Computed values

Compound; System; Theory; Remark; Thermochemical threshold at 0 K [eV]
gas-phase ion-pair formation e⁻ + CF3CF=CH2 → CF3CFCH⁺ (rearranged) + H⁻ + e⁻; parent molecule: 2,3,3,3-tetrafluoropropene; ωB97M-V//ωB97X-D3(BJ); not checked against measurements; 11.89
the gas-phase dissociative electron attachment e⁻ + IrCl3(OH) → IrCl2(OH) + Cl⁻; -; PBE0-D3(BJ)//ωB97X-D3(BJ); "not checked against measurements; a ground state's spin is unsure"; -1.00
gas-phase DEA channel Se(SiH3)2 + e⁻ → Se(SiH3) + SiH3⁻; -; B2GP-PLYP-D3(BJ)//ωB97X-D3(BJ); not checked against measurements; 2.01
gas-phase dissociative ionization e⁻ + B(allyl)Cl2 → B(allyl)Cl⁺ + Cl + 2 e⁻; -; ωB97M-V//ωB97X-D3(BJ); not checked against measurements; 11.69
reaction CrO2Br2(g) + e⁻ → CrOBr2(g) + O⁻(g); -; r²SCAN-D4//ωB97X-D3(BJ); "not checked against measurements; the double hybrid and the other functionals disagree"; 3.24
dissociative electron ionisation of an isolated CH2=CF molecule into H⁺, neutral C2HF and 2 outgoing electrons; parent molecule: 1-fluorovinyl radical; ωB97M-V//ωB97X-D3(BJ); not checked against measurements; 15.61
gas-phase dissociative electron attachment e⁻ + GaCl(OEt) → Ga(OEt) + Cl⁻; -; PBE0-D3(BJ)//ωB97X-D3(BJ); not checked against measurements; -1.28
InH⁻ formation by electron attachment to gas-phase InHBr with loss of a neutral bromine atom; -; B2GP-PLYP-D3(BJ)//ωB97X-D3(BJ); not checked against measurements; 1.95